When monoclinic MoVSi<sub>4</sub> (space group C2/m, No. 12) is calculated with SevenNet-0 (machine-learned potential), the V/N is 13.3 Å³/atom.
We ran WC on an isolated sheet of Re<sub>3</sub>S<sub>4</sub>Se<sub>2</sub> and found that its N(E) within ~0.2 eV of E<sub>F</sub> is 0.417 states/eV per atom.